TaF₅/Al₃Ta(110) (Al termination, CH₃CH(CH₂)CH₃ precoverage 3.6 nm⁻²), 1.4 nm² cell by rev-vdW-DF2 (remark: the layer rearranges into a higher form than its reference, and a lower one may exist; an adsorbed state may be short-lived) -> shortest bond from adsorbate Ta to surface Ta 2.84 Å, shortest bond from adsorbate Ta to surface Al 2.90 Å, shortest bond from adsorbate F to surface Al 1.82 Å, longest Ta-F bond length within the adsorbate 2.17 Å